At the DFT (r2SCAN) level, ZnInAlS<sub>4</sub> (space group I-4, No. 82) shows a piezoelectric stress coefficient e<sub>33</sub> maximized over crystal orientation of 0.28 C m⁻², a largest longitudinal piezoelectric charge coefficient of 4.1 pC/N, a maximum shear piezoelectric coefficient d of 8.6 pC/N, an absolute value of the hydrostatic piezoelectric modulus d<sub>h</sub> of 0.0 pC/N, a largest longitudinal piezoelectric voltage constant of 53.9 mV m/N and a (k_t²)_max of 1.1 %.
According to r²SCAN with spin–orbit coupling, Cu<sub>2</sub>In<sub>2</sub>Se<sub>3</sub>S (space group C2, No. 5) (remark: The undoped crystal's own electrons and holes change the coefficient by 10 μV/K or more up to 10¹⁸ per cm³ at 300 K, up to 10¹⁹ at 600 K and up to 10²⁰ at 900 K, and the second set's often at heavier doping and lower temperature too. Those values, of which some even have their sign reversed, hang on the gap, and on giving electrons and holes the same relaxation time. r2SCAN usually makes a gap too narrow. HSE06 gives these bands a gap of 0.85 eV) has an intrinsic conductivity per relaxation time σ/τ at 300 K along the least conductive axis of 0.10 ×10¹⁸ per Ω m s, an intrinsic conductivity per relaxation time σ/τ at 600 K along the least conductive axis of 0.79 ×10¹⁸ per Ω m s and an intrinsic conductivity per relaxation time σ/τ at 900 K along the least conductive axis of 2.0 ×10¹⁸ per Ω m s.
At the r²SCAN with spin–orbit coupling level, electron carriers in BiSbTe (space group Pnma, No. 62) (remark: The undoped crystal's own electrons and holes change the coefficient by 10 μV/K or more up to 10²⁰ per cm³ at 300 K, up to 10²⁰ at 600 K and up to 10²⁰ at 900 K, and the second set's often at heavier doping and lower temperature too. Those values hang on the overlap, and on giving electrons and holes the same relaxation time. r2SCAN can close a real gap. HSE06 gives these bands no gap) shows a max. power factor/τ (Seebeck magnitude ≥ 100 μV/K, T = 900 K) of 54 ×10¹⁰ W/(m K² s).
According to DFT (r2SCAN), ScAu2In (space group Fm-3m) has a one-dimensional rms displacement of Sc atoms at 298 K of 0.103 Å, a one-dimensional rms displacement of Au atoms at 298 K of 0.133 Å and a one-dimensional rms displacement of In atoms at 298 K of 0.112 Å.